According to PET-OMAD-S (machine-learned potential), CaO4Sc2 (No. 62) (uniaxial strain ∥ [010]: +4.5%, transverse dimensions constant) has an E(ε) − E(0) of 22.29 meV/atom and a uniaxial stress (+ tensile, − compressive) of 13.14 GPa. According to DFT (PBEsol), AmBr3 (No. 176) has an E_form of -1.8 eV per atom. According to hybrid DFT (HSE06), Au6In2Sn (No. 12) has a calculated bandgap energy of 0.0 eV. At the DFT (r2SCAN) level, AsBiK6 (No. 187) (-1% equibiaxial strain in (10-10)) shows a cell volume per atom of 41 Å3/atom. At the rSCAN level, BaSrSn4O6 (Amm2) shows a harmonic average of the effective mass of holes over crystal directions of 0.310 m_0. According to PBEsol+D3, PbFCl-type BaBrF (remark: without LO-TO splitting) has a top zone-centre optical mode of 275 cm^-1. According to hybrid DFT (HSE06), Ba2GeO6Sn (No. 123) has a calculated min. direct gap of 2.108 eV. According to DFT (r2SCAN), AlIn2N2P (Imm2) has an E_form of -0.4 eV per atom.